[r²SCAN] low-density amorphous InGaZnO4 (4.75 g/cm³), O atom (bonded to 1 In and 3 Zn; 3.25 Å from the defect) at interstitial H (charge +1; as a hydroxyl; nearest metals In at 2.6 Å, In at 2.6 Å, Zn at 2.8 Å, In at 2.8 Å and Zn at 3.0 Å) (remark: such values missed their lab check; a learned potential made the glass): oxygen-17 quadrupolar coupling C_Q = 1.75 MHz, asymmetry ηQ of the quadrupole coupling tensor = 0.42